According to PBEsol, a neutral Hf vacancy in HfTiMo2N4 (C2/m) (32-atom cell, from the pure elements) (remark: doubtful: it relaxed to a cell whose proportions differ from the given one's by over 8%) has an E_form of 3.3 eV.

At the PBEsol level, a neutral Ar interstitial in RaThN2 (P63/mmc) (32-atom cell, from the pure elements) shows an E_form of 5.6 eV.

According to r2SCAN, a neutral sulfur-site vacancy (site 2 of 3) in 6H-ZnS (in the zinc-rich limit, using a cell of 36 atoms) has an E_form of 2.1 eV.

According to PBEsol, a neutral rhodium-site vacancy in WMoRh2 (No. 139) (relative to the pure elements, supercell of 32 atoms) has an E_form of 3.7 eV.

According to PET-MAD-S 1.6 (machine-learned potential), a neutral silicon-site vacancy (site 3 of 6) in Sn2Si6C5Ge3 (No. 6) (relative to the pure elements, supercell of 32 atoms) has an E_form of -1.3 eV.

According to optB88-vdW, a neutral hafnium-on-iron antisite in Hf2V3Fe (No. 166) (relative to the pure elements, supercell of 24 atoms) (remark: doubtful: it includes the strain energy of another functional's geometry) has an E_form of 2.3 eV.

According to PET-OMAD-S (machine-learned potential), a neutral tellurium-site vacancy (next to 2 Ga and 4 In) in In4Ga3Te6Se (No. 2) (relative to the pure elements, supercell of 28 atoms) has an E_form of 1.3 eV.

At the MACE-MPA-0 (machine-learned potential) level, a neutral C-on-Si antisite (site 4 of 4) in TiSi4C5 (Cm) (30-atom cell, from the pure elements) shows an E_form of 3.9 eV.

At the PET-OMat-S (machine-learned potential) level, a neutral phosphorus-site vacancy (site 1 of 5) in InGa6P5As2 (No. 160) (relative to the pure elements, supercell of 42 atoms) shows an E_form of 3.2 eV.

At the r²SCAN+D3(BJ) level, a neutral H vacancy (10-fold site) in HfSeH2 (R-3m) (32-atom cell, from the pure elements) shows an E_form of 0.7 eV.

According to PBEsol, a neutral aluminum-on-vanadium antisite in Ti5VAlC3 (No. 160) (relative to the pure elements, supercell of 40 atoms) has an E_form of -1.9 eV.

At the PBEsol level, a neutral selenium-site vacancy in Pb3SnS2Se2 (No. 65) (relative to the pure elements, supercell of 32 atoms) shows an E_form of 2.0 eV.